DFT results

Compound, System, Method, Remark, Result
CH3-functionalized a-SiO2 with 4.1 Si-CH3 sites per nm², "Hf atom (bonded to 4 F, and to 2 O of the surface) of intact adsorbed HfF4, adsorption density 0.69 nm⁻²", r2SCAN+rVV10, "one small patch, and a learned potential made the glass", shortest bond length Hf-F 1.90 Å; longest bond length Hf-F 1.94 Å; shortest bond length Hf-O (to the surface) 2.40 Å; longest bond length Hf-O (to the surface) 2.44 Å; height above the adsorbate-free surface's top heavy atom -0.1 Å
fluorinated monoclinic HfO2(-111) surface (18.3 F/nm²), surface Hf atom (bonded to 5 F and 3 O; 1.8 Å below the surface's top heavy atom; one of 3 alike), r2SCAN+rVV10, "the surface is metastable, as it has a lower form", shortest bond length Hf-F 1.89 Å; longest bond length Hf-F 2.42 Å; shortest bond length Hf-O 2.01 Å; longest bond length Hf-O 2.17 Å
"O/TiN(111) (1 ML in bulk-continuation N sites, 1/3 of the O present as OH)", "Hf atom (bonded to 4 F, and to O of the surface) of intact adsorbed HfF4, adsorption density 1.08 nm⁻²", r2SCAN+rVV10, an idealized termination, shortest bond length Hf-F 1.90 Å; longest bond length Hf-F 1.94 Å; bond length Hf-O (to the surface) 2.22 Å; height above the adsorbate-free surface's top heavy atom 2.3 Å
Si(100)-(2×1):Cl with Cl–Si–Si–Cl dimers, "Hf atom (in F4Hf; bonded to 4 F, and to Cl of the surface) of reacted HfF4 (turned into ClF4Hf (with Cl from the slab, on Si)), adsorption density 0.85 nm⁻²", r2SCAN+rVV10, other products may be lower, shortest bond length Hf-F 1.88 Å; longest bond length Hf-F 2.36 Å; bond length Hf-Cl (to the surface) 2.34 Å; height above the adsorbate-free surface's top heavy atom 1.0 Å